First-principles data

## Bi1 Sb1 Th1 (space group I4/mmm, no. 139)
anisotropic Eliashberg theory in PBEsol results
anisotropic Eliashberg T$_{c}$: 0.0 K

## Al1 As3 Cd1 Si1 (space group C222$_{1}$, no. 20)
HSE06 results
calculated electronic band gap: 1.87 eV

## PbS (space group Cmcm)
HSE06 results
calculated E$_{g}$ (direct): 1.76 eV
expt.: PbS (rocksalt, Fm-3m): smallest direct gap = 0.41 eV (300 K)

## Cs1 Mo1 Nb1 O6 (space group P4$_{1}$, no. 76)
r2SCAN results
heat of formation: -2.52 eV per atom

## NaMgBi (space group P63mc)
r2SCAN results
volume: 27.9 A^3/atom

## Al1 N2 Nb1 (space group P6$_{3}$/mmc, no. 194)
r2SCAN+rVV10 with independent particles and HSE06's gap results
ion-clamped dielectric constant within the independent-particle approximation (IPA): 10.63
polarization anisotropy of the absorption onset: 0.64 eV
maximum theoretical power conversion efficiency (PCE) of a solar absorber layer 500 nm thick: 15.5 %
absorption coefficient at 589 nm: 3.89 per μm

## Cs2 H5 Na2 Rb1 (space group I4/mmm, no. 139)
r2SCAN+rVV10 results
ρ: 2.91 g/cm^3
E$_{compound}$ − E$_{competing}$ phases: 6 meV per atom
cohesive energy E$_{c}$: 1.92 eV per atom

## SbF$_{3}$ (antimony(III) fluoride) (space group Cmcm, no. 63)
HSE06+D3 results
magnetization M: 0.00 Bohr magnetons per atom

## B2 Nb1 Ni1 (space group Pnma, no. 62), element: Ni
r2SCAN, harmonic results
one-dimensional root-mean-square displacement of nickel at 298 K from r2SCAN: 0.055 Å

## H3 Li1 N2 W1 (space group P$\bar{6}$m2, no. 187)
DD-r2SCANH with spin-orbit coupling results
difference between the lowest direct and fundamental band gaps (E$_{dir}$ − E$_{g}$) in DD-r2SCANH: 0.31 eV

## Hg2 I1 P1 (space group I$\bar{4}$2d, no. 122)
r2SCAN+rVV10 results
ρ: 7.22 g/cm^3
cohesive energy E$_{c}$: 1.74 eV per atom

## F4 K3 Tl1 (space group R3m, no. 160)
r2SCAN results
heat of formation: -2.65 eV per atom